First-principles data

1. Zr2S (P-3m1), Se_S defect, on 1 of 9 sublattice sites: DFT (PBEsol) density of states N(E) averaged over approximately EF ± 0.4 eV 0.563 states/eV per atom
2. Li2PbF6(11-20) slab (P-31m), 7.6 Å thin film: DFT-LDA CBM depth below vacuum 7.54 eV
3. Ca6O5F (C2/m), S_O defect (site 3 of 3), on 1 of 15 sublattice sites: r2SCAN meta-GGA lattice parameter a 5.955 Å, lattice parameter b 10.30 Å, c-axis lattice parameter 5.970 Å, average distance from the dopant site to its 6 nearest neighbors 2.579 Å, atomic volume change ΔΩ/Ω0 3.899 %
4. MgCdHgS3 (Cm): r2SCAN meta-GGA lattice parameter a 21.38 Å, lattice parameter b 4.130 Å, c-axis lattice parameter 6.707 Å
5. Y3AlS (R-3m): SevenNet-0 (machine-learned potential) cell volume per atom 28.0 Å³ per atom
6. BaY3Ru (Pmma): PET-MAD-S 1.6 (machine-learned potential) formation energy per atom -0.16 eV per atom
7. WMoS3Se (C2/m), ultrathin sheet, 2-layer: r2SCAN+rVV10 electron effective mass 0.47 m0
8. Mo2SnS6 (P3m1), Fe_Mo defect (site 1 of 2), on 1 of 8 sublattice sites: r2SCAN+rVV10 lattice parameter a 3.322 Å, c-axis lattice parameter 18.35 Å, average distance from the dopant site to its 6 nearest neighbors 2.397 Å, atomic volume change ΔΩ/Ω0 -0.108 %
9. Mg6ZnGa (Amm2), neutral Zn vacancy, 32-atom cell: AM05 density of states N(E) averaged over approximately EF ± 0.4 eV 0.383 states/eV per atom
10. Ba3Lu2O6(101) slab (I4/mmm), 12.6 Å thin film: HISS+SOC CBM depth below vacuum 0.98 eV
11. LiRhZn (Pm): r2SCAN meta-GGA density of states N(E) averaged over approximately EF ± 0.4 eV 0.541 states/eV per atom
12. BaIr4Ge6 (I-42m), V_Ir (q = 0) defect, 33-atom supercell, referenced to the pure elements: DFT-LDA (remark: doubtful: it includes the strain energy of another functional's geometry) formation energy E_f 2.21 eV
13. Ta2Rh3 (Fdd2), (010) surface, 6.6 Å film: DFT (PBEsol) surface energy 3.04 J m⁻²
14. Cs2RbFeF6 (Fm-3m), Li_i (q = 0) defect, 30-atom host supercell: HISS theoretical maximum gap around the Fermi energy 1.721 eV, theoretical HOMO-LUMO energy gap ΔEHL 1.090 eV, M_tot per cell 14 μ_B, largest local spin magnetic moment μ_spin 4.317 μ_B
15. In2CrAlO6 (R3), Si_Al defect, on 1 of 4 sublattice sites: r2SCAN+rVV10 ΔE_sub 2.78 eV
16. TiCu2Al (P4mm), Sc substituting for Ti (site 2 of 3), 1 in 12: DFT (PBEsol) ΔE_sub 0.29 eV